First-principles data

At the r2SCAN+rVV10 level, HfSb4Sc3 in Cmmm, No. 65 shows a plasma frequency of 3.77 eV, a rms Fermi velocity of 6.90 ×10⁵ m/s, a resistivity times mean free path of 24.0 ×10⁻¹⁶ Ω m², a lowest plasma frequency of 3.72 eV, a highest plasma frequency of 3.84 eV and a resistivity times mean free path along best axis of 23.4 ×10⁻¹⁶ Ω m².